Calculated properties

crystal	space group	system	theory	remark	result
Si3C	C2/m, monoclinic	-	HSE06 hybrid DFT	-	calculated band gap Eg 0.00 eV
Hf2MoIn	P4/mmm	at 6 GPa	r2SCAN meta-GGA	-	volume per atom 19.1 A^3/atom
RuMgO4	Pnc2, orthorhombic	-	SevenNet-0 (machine-learned potential)	-	formation energy from the elements -1.41 eV/atom
MoHfP	P-62m, hexagonal	lattice fixed to that of HfTiP	r2SCAN meta-GGA	-	density of states within about 0.2 eV of the Fermi energy 0.400 states/eV per atom
NiCa4	Pm-3m, cubic	-	r2SCAN meta-GGA	-	electrical resistivity at 300 K 11.6 μΩ-cm
CuW2Ta2	I4/mmm, tetragonal	-	DFT (PBEsol)	-	formation energy from the elements 0.06 eV/atom
GaZnPdRh	F-43m, cubic	-	DFT (PBEsol)	without LO-TO splitting	highest optical phonon frequency at Γ 202 cm^-1
TlGeSbCl6	P312, trigonal	-	vdW-DF2	doubtful: it relaxed to a cell whose proportions differ from the given one's by over 8%	formation energy from the elements -1.29 eV/atom